| crystal | symmetry | system | method | remark | result |
|---|---|---|---|---|---|
| GaIn$_{3}$Pd$_{4}$Sr$_{2}$ | No. 115 | K substituting for Sr, 1 of 8 replaced | HSE06 | - | electronic DOS in a window of about ±0.4 eV centered on the Fermi energy 0.391 states/eV per atom |
| CuFr$_{2}$F$_{5}$ | No. 123 | O substituting for F (5-fold site), doped with 20% oxygen | BLYP+U | doubtful | electronic DOS in a window of about ±0.4 eV centered on the Fermi energy 0.323 states/eV per atom; spin polarization near the Fermi level -82.65 %; total magnetization of the cell 3 Bohr magnetons |
| VTa3NbC5 | R3m | Mo substituting for Ta (site 3 of 3), 11.1% Mo | r2SCAN | - | electronic DOS in a window of about ±0.4 eV centered on the Fermi energy 0.391 states/eV per atom |
| NbCuSe$_{3}$ | No. 148 | - | LDA | - | electronic DOS in a window of about ±0.4 eV centered on the Fermi energy 0.470 states/eV per atom |
| Sn$_{2}$CuAuAg$_{7}$ | No. 8 | - | HSE06 | - | electronic DOS in a window of about ±0.4 eV centered on the Fermi energy 0.247 states/eV per atom |
| CuPt$_{6}$Sb | No. 225 | Bi substituting for Sb, 1 of 4 replaced | HSE06 | - | electronic DOS in a window of about ±0.4 eV centered on the Fermi energy 0.494 states/eV per atom |
| RhFe$_{5}$Hf$_{6}$ | No. 12 | Co substituting for Fe (site 2 of 3), 1 of 10 replaced | PBEsol | - | electronic DOS in a window of about ±0.4 eV centered on the Fermi energy 0.649 states/eV per atom; spin polarization near the Fermi level 24.95 %; total magnetization of the cell 2.983 Bohr magnetons; largest on-site spin moment 0.916 Bohr magnetons |
| AlCu$_{2}$Pt | No. 12 | neutral Cu antisite on the Pt site, 36-atom supercell | HSE03 | - | electronic DOS in a window of about ±0.4 eV centered on the Fermi energy 0.252 states/eV per atom |
| Mn$_{3}$Si | No. 225 | Ir substituting for Mn (next to 8 Mn), doped with 16.7% iridium | PBEsol | - | electronic DOS in a window of about ±0.4 eV centered on the Fermi energy 0.948 states/eV per atom; spin polarization near the Fermi level 4.06 %; total magnetization of the cell 6.873 Bohr magnetons; largest on-site spin moment 1.556 Bohr magnetons |
| MnCr$_{2}$Ta$_{3}$ | No. 65 | - | revTPSS | - | electronic DOS in a window of about ±0.4 eV centered on the Fermi energy 0.833 states/eV per atom |
| CrGeO$_{4}$ | No. 109 | neutral O vacancy (next to 2 Cr and 1 Ge), 36-atom supercell | HSE06 | - | electronic DOS in a window of about ±0.4 eV centered on the Fermi energy 0.036 states/eV per atom; spin polarization near the Fermi level 100 %; total magnetization of the cell 14 Bohr magnetons; largest on-site spin moment 2.357 Bohr magnetons |
| Sc2BiS | R-3m | - | rVV10 | - | electronic DOS in a window of about ±0.4 eV centered on the Fermi energy 0.549 states/eV per atom |
| BiAg$_{4}$Sr$_{2}$Sb$_{3}$ | No. 21 | - | r2SCAN | - | electronic DOS in a window of about ±0.4 eV centered on the Fermi energy 0.233 states/eV per atom |
| alpha-MoB2 | P6/mmm | - | HSE12s | - | electronic DOS in a window of about ±0.4 eV centered on the Fermi energy 0.422 states/eV per atom |
| LaPd8Cu4 | C2/m | neutral Pd vacancy (14-fold site), 26-atom cell | r2SCAN+SOC | - | electronic DOS in a window of about ±0.4 eV centered on the Fermi energy 0.648 states/eV per atom |
| Co3GaC | Pm-3m | - | r2SCAN | - | electronic DOS in a window of about ±0.4 eV centered on the Fermi energy 0.724 states/eV per atom |
| Ag$_{4}$Ca$_{3}$Sr | No. 25 | - | AM05 | - | electronic DOS in a window of about ±0.4 eV centered on the Fermi energy 0.546 states/eV per atom |
| Pd5AuIn4 | P4/mmm | Cu substituting for Au, 1 in 4 | r2SCAN | - | electronic DOS in a window of about ±0.4 eV centered on the Fermi energy 0.318 states/eV per atom |
| HfSc$_{5}$N$_{6}$ | No. 12 | Mo substituting for Sc (site 1 of 3), 1 of 15 replaced | r2SCAN | - | electronic DOS in a window of about ±0.4 eV centered on the Fermi energy 0.153 states/eV per atom |
| V$_{2}$Mo$_{2}$S$_{7}$Se | No. 156 | - | HSE06+D3(BJ) | - | electronic DOS in a window of about ±0.4 eV centered on the Fermi energy 0.035 states/eV per atom; spin polarization near the Fermi level 30.02 %; largest on-site spin moment 1.097 Bohr magnetons |
| ZrS | P4/nmm | - | r2SCAN | - | electronic DOS in a window of about ±0.4 eV centered on the Fermi energy 0.569 states/eV per atom |
| Ti3Ir2Zn3 | P-62m | neutral Zn interstitial, 24-atom cell | r2SCAN | - | electronic DOS in a window of about ±0.4 eV centered on the Fermi energy 0.523 states/eV per atom |
| Ti$_{2}$WTa$_{3}$C$_{6}$ | No. 2 | neutral Ta vacancy (site 1 of 2), 24-atom supercell | r2SCAN | - | electronic DOS in a window of about ±0.4 eV centered on the Fermi energy 0.261 states/eV per atom |
| TaSi$_{2}$ | No. 153 | Co substituting for Si, 1 of 18 replaced | r2SCAN | - | electronic DOS in a window of about ±0.4 eV centered on the Fermi energy 0.299 states/eV per atom; spin polarization near the Fermi level -10.58 %; total magnetization of the cell 1.74 Bohr magnetons; largest on-site spin moment 1.611 Bohr magnetons |